Calculated properties

r2SCAN+rVV10 gives the hexagonal BN(0001)/CaCd2Sb2(0001) interface an interfacial work of separation of 0.355 J/m², a shortest nearest-neighbor distance across the interface of 3.18 Å and an interfacial dipole shift of -0.572 eV.
r2SCAN+rVV10 with HSE06 band edges gives a Cu3Sn(001)/Ba2ZrO4(001) stack (remark: this method failed a lab check: a barrier's change between two metals on one substrate) an n-SBH of 1.24 eV and a p-SBH of 3.37 eV.
r2SCAN+rVV10 gives Co(0001) on ZrO2(001) (tetragonal zirconia type) (remark: this method failed a lab check: a work of adhesion's change between two substrates) an interfacial work of separation of 1.36 J/m², a work of adhesion (capped at twice the metal surface energy) of 1.36 J/m² and a Young–Dupré contact angle of 118 degrees. Experiment gives Co on ZrO2 a work of adhesion of 0.95 J/m² (liquid metal).
r2SCAN+rVV10 gives phosphorene/MoSe2 bilayer an areal binding energy of 18.5 meV Å⁻², an interlayer spacing of 3.51 Å and a dipole-induced potential step at the interface of 0.0332 eV.
r2SCAN+rVV10 gives the InAs(110)/KErTe2(10-14) interface an interfacial work of separation of 0.578 J/m², a shortest nearest-neighbor distance across the interface of 2.91 Å and an interfacial dipole shift of 0.662 eV.
r2SCAN+rVV10 predicts that Im-3m Nb(110) on I4/mcm Zr2Ni(211) has an interfacial work of separation of 4.03 J/m², a shortest nearest-neighbor distance across the interface of 2.53 Å and a contact potential difference of 0.781 eV.
r2SCAN+rVV10 with HSE06 band edges gives Pm-3m ErMg(110) on R3m GeTe(11-20) (remark: this method failed a lab check: a barrier's change between two metals on one substrate; 4f levels left out) an n-SBH of 0.635 eV.
r2SCAN+rVV10 predicts that I4/mcm Ni2B(101) on Fm-3m Al(111) has an interfacial work of separation of 4.08 J/m², a shortest nearest-neighbor distance across the interface of 2.23 Å and a contact potential difference of 0.858 eV.